First-principles data

crystal	symmetry	method	mean interband ε2 from 800 to 2500 nm
BiNi2Sc2	P4/mbm, No. 127	DFT-r2SCAN	29
YGa5Al	P4/mmm	DFT-r2SCAN	56
Ga3NbPd12	P4/mmm, No. 123	DFT-r2SCAN	38
Ge2Pt7Zr	I4/mmm, No. 139	DFT-r2SCAN	23
AgAlAu4	Cmmm, No. 65	DFT-r2SCAN	36
AlTi2W	P4/mmm, No. 123	DFT-r2SCAN	25
CNiSiY	P4/nmm, No. 129	DFT-r2SCAN	18
LaScSb	P4/nmm	r²SCAN+rVV10	20
CuLaPd4	Cmmm, No. 65	DFT-r2SCAN	26
PdSi2Zr2	C2/m, No. 12	DFT-r2SCAN	33
FePdPtRh	I-4m2, No. 119	DFT-r2SCAN	47
MgS8Y6	Fm-3m, No. 225	DFT-r2SCAN	0.83
Au15In2Y2	R-3m, No. 166	DFT-r2SCAN	59
AlCoMnSi	Pmmm, No. 47	DFT-r2SCAN	16
FeZn2Zr6	P-62m, No. 189	DFT-r2SCAN	46
CGaTi3	Pmmm, No. 47	DFT-r2SCAN	23